Calculated properties

La3Sb2As [Immm] by r2SCAN+rVV10 -> nearest neighbours (La–As) 3.12 Å, nearest neighbours (La–Sb) 3.22 Å
ZnAu3Pd12 [P4/mmm] by r²SCAN -> nearest neighbours (Pd–Pd) 2.71 Å, nearest neighbours (Pd–Zn) 2.71 Å, nearest neighbours (Pd–Au) 2.79 Å
Pd3SrP [P4/nmm] by r²SCAN -> electrons per atom (filled shells, Pd 4d) 9.4, band centre from the Fermi level (filled shells, Pd 4d) -2.95 eV, electrons per atom (filled shells, P 3p) 3.8, band centre from the Fermi level (filled shells, P 3p) -4.09 eV
BaPt(CN)4·4H2O [C2/c] by r2SCAN+rVV10 -> mean Bader charge (Ba) 1.71 e, mean Bader charge (Pt) 0.65 e, mean Bader charge (C) 0.88 e, mean Bader charge (O) -1.24 e, mean Bader charge (N) -1.47 e, mean Bader charge (H) 0.62 e
In5TlS8 [Cm] by r²SCAN -> electrons per atom (filled shells, Tl 6s) 1.9, band centre from the valence band top (filled shells, Tl 6s) -3.96 eV, electrons per atom (filled shells, Tl 6p) 0.8, electrons per atom (filled shells, In 5s) 0.9, band centre from the valence band top (filled shells, In 5s) -5.60 eV, electrons per atom (filled shells, In 5p) 1.5
C21H17ClFN3O2 [P1] by r2SCAN + spin-orbit coupling -> r2SCAN gap with the coupling 3.63 eV
SnRh4TiMg2 [P4/mmm] by r²SCAN -> absorption of a small sphere in water (400 to 700 nm) 12 μm²/μm³, absorption of a small sphere in water (700 to 1350 nm) 5.0 μm²/μm³
Fr2N2O5 [Ima2] by r²SCAN -> nearest neighbours (N–O) 1.25 Å, nearest neighbours (Fr–O) 3.15 Å
InAu3Y2 [Fmmm] by r²SCAN -> electrons per atom (filled shells, Y 4d) 2.1, band centre from the Fermi level (filled shells, Y 4d) -2.52 eV, electrons per atom (filled shells, Au 5d) 9.6, band centre from the Fermi level (filled shells, Au 5d) -4.70 eV, electrons per atom (filled shells, In 5s) 1.3, band centre from the Fermi level (filled shells, In 5s) -6.06 eV
CuPd12B4 [Im-3] by r²SCAN -> mean Bader charge (Pd) -0.12 e, mean Bader charge (Cu) 0.32 e, mean Bader charge (B) 0.29 e
SrY2Ir2 [I4/mmm] by r²SCAN -> mean interband ε2 from 800 to 2500 nm 24
Sn3CaBa3 [Cmcm] by r²SCAN -> permittivity at 633 nm (ε1) 7.1, permittivity at 633 nm (ε2) 19